Calculations on Ba<sub>2</sub>InSe<sub>5</sub>Sm (Cmc2<sub>1</sub>) with r2SCAN+rVV10 yield a frequency of the lowest-lying optical mode of 36 1/cm and a wavenumber of the highest vibrational mode at the Brillouin zone center with TO–LO splitting of 248 1/cm. Calculations on Ca<sub>6</sub>O<sub>8</sub>Zr (Fm-3m) with Boltzmann equation in the hybrid HSE06 yield a coherence fraction κ<sub>C</sub>/κ<sub>L</sub> at room temperature (HSE06, BTE) of 6.53 %, a κ<sub>ph</sub> anisotropy ratio (max/min, 300 K, HSE06-BTE) of 1.00, a lowest directional lattice thermal conductivity at room temperature from the Boltzmann transport equation with HSE06 of 6.89 W m-1 K-1, a mean phonon Γ/ω (HSE06, 300 K) of 2.0 % and an average lattice thermal conductivity at room temperature (HSE06) of 6.89 W m-1 K-1.